{"formula": "platinum gallium tantalum telluride PtGaTaTe5", "sg": "P63mc, No. 186", "xc": "r²SCAN+rVV10", "calculated electronic band gap [eV]": 0.00}
{"formula": "magnesium beryllium oxide MgBe4O5", "sg": "Cmc21, No. 36", "xc": "r²SCAN+U", "calculated electronic band gap [eV]": 5.33}
{"formula": "AuSn2SiAs3", "sg": "P1", "xc": "r²SCAN+rVV10", "decomposition energy ΔE_d (compound minus competing phases) [meV/atom]": 46, "density of states at the Fermi energy [per eV per atom]": 0.21}
{"formula": "molybdenum chromium carbide Mo3CrC3", "sg": "Pmmn, No. 59", "xc": "r²SCAN", "calculated electronic band gap [eV]": 0.00}
{"formula": "lanthanum nickel antimonide LaNiSb", "sg": "P63/mmc, No. 194", "xc": "r²SCAN", "bulk modulus B_0 [GPa]": 88}
{"formula": "barium bismuth indium oxide Ba2BiInO6", "sg": "Fm-3m, No. 225", "xc": "HSE06", "calculated smallest direct band-gap energy E_g,dir [eV]": 0.89}
{"formula": "Ta4Ni3PtB4", "sg": "Pm", "case": "(101) surface, no spin", "xc": "r²SCAN", "γ_surf [J/m^2]": 3.36}
{"formula": "calcium ruthenium oxide Ca2RuO5", "sg": "P-1, No. 2", "xc": "r²SCAN", "ρ_calc [g/cc]": 4.38, "decomposition energy ΔE_d (compound minus competing phases) [meV/atom]": 101, "cohesion energy [eV per atom]": 5.20}